DFT results

crystal & space group & system & method & remark & result & measured \\
\hline
Na2LaScSeS3 & Pm & - & WC & - & volume 23.3 Å³ per atom & - \\
NbNa7O6 & R3, rhombohedral & - & evGW0@r2SCAN & - & computed smallest direct gap 5.083 eV & - \\
MoWTa2P4 & P-6m2, hexagonal & - & SevenNet-l3i5 (machine-learned potential) & - & bulk modulus 248 GPa & - \\
L12 FeNi3 & - & +2.4% biaxial strain parallel to (001), zero out-of-plane strain & HSE06 & - & magnetic moment 1.53 μB per atom & unstrained FeNi3 (Cu3Au type, Pm-3m): saturation moment per atom = 1.2 μB (ordered, approximate) \\
CdSe & P42/mnm & +1.2% shear strain between [110] and [001] & HSE12 & - & computed smallest direct gap 1.949 eV; energy relative to the unstrained cell 0.175 meV/atom; shear stress 0.154 GPa & unstrained CdSe (P63mc): band gap = 1.7 eV (300 K) \\
In2AlAg3Pd3Pt3 & Cmm2, orthorhombic & - & PBEsol & - & lowest optical phonon at the zone centre (negative if imaginary) 75.43 cm⁻¹ & - \\
Rb2PdF5 & P4/mmm & -1.2% biaxial strain in the (100) plane & r2SCAN & - & lattice constant c 4.170 Å; density 4.079 g/cm³; mean distance to the nearest neighbour 2.233 Å; shortest distance from Rb to its first shell of neighbours 2.978 Å; longest distance from Rb to its first shell of neighbours 3.042 Å; strain normal to the (100) plane 0.613 % & - \\
ceria (CeO2) & Fm-3m & +1.6% uniaxial strain along [110] & PBEsol & - & energy relative to the unstrained cell 1.708 meV/atom; uniaxial stress, positive in tension 2.794 GPa & - \\
Zn2Hg2BeSe5 & I-4m2, tetragonal & - & HSE06 & - & lowest optical phonon at the zone centre (negative if imaginary) 26.98 cm⁻¹ & - \\
scheelite lanthanum niobate & - & +1.6% equibiaxial strain in (001) & r2SCAN+SOC & - & energy relative to the unstrained cell 5.433 meV/atom; mean in-plane stress, positive in tension 3.743 GPa & - \\
Zr3SSeTe4 & P3m1, trigonal & -2% equibiaxial strain in (0001) & LDA & - & volume 25.3 Å³ per atom & - \\
V3HfSi2C2 & P3m1, trigonal & - & PET-OMat-S (machine-learned potential) & - & shear modulus (Hill average) 117.2 GPa; Young's modulus (Hill average) 289.6 GPa; elastic constant C11 297.6 GPa; elastic constant C12 101.8 GPa; elastic constant C13 129.6 GPa; elastic constant C33 333.6 GPa & - \\
cesium lead tribromide & R-3c, rhombohedral & +3% equibiaxial strain in (0001) & HSE06 & - & strain normal to the (0001) plane -3.718 % & - \\
CdMgS2 & P-4m2, tetragonal & - & HSE06+BSE & - & refractive index at 589 nm with excitons 2.444 & - \\
ZnScPO & P4/nmm, tetragonal & - & PBEsol & doubtful & mean electronic relative permittivity 12.18; long-wavelength refractive index (mean over directions) 3.490 & - \\
Al3PAsSb & C222, orthorhombic & - & HSE06 & - & computed band gap 1.56 eV & - \\
AuKCsP & P21/m, monoclinic & - & PBEsol & doubtful & electron effective mass 0.33 electron masses & - \\
L12 Cu3Fe & - & - & WC & not the ground state & volume 11.5 Å³ per atom & - \\
Sn2CdBeSbAs3 & Cm, monoclinic & -1.2% equibiaxial strain in (001) & PBEsol & without LO-TO splitting & highest zone-center phonon 499 cm⁻¹ & - \\
TiSi2C3 & P3m1 & -1% uniaxial strain along [0001] & B3PW91 & - & computed smallest direct gap 2.470 eV & - \\
Ir4In4AlB & C2/m & - & HSE06 & doubtful: the cell and its end members may not have kept one structure & energy of mixing from Ir2In2B and Ir2In2Al in the Immm structure -25.50 meV/atom & - \\
rock-salt indium monoselenide & Fm-3m, cubic & +2.25% biaxial strain parallel to (001), zero out-of-plane strain & PBEsol & - & lowest optical phonon at the zone centre (negative if imaginary) 73.31 cm⁻¹ & - \\
CuHfGe & P63/mmc, hexagonal & - & PET-OMat-S (machine-learned potential) & without LO-TO splitting & highest zone-center phonon 277 cm⁻¹ & - \\
ZnCu4Er & F-43m, cubic & at the lattice parameters of ScCu4Zn & HISS & - & density of states within about 0.2 eV of the Fermi level 0.350 states/eV per atom; spin polarisation near the Fermi level -0.34 %; largest spin moment on one atom 3.019 μB & - \\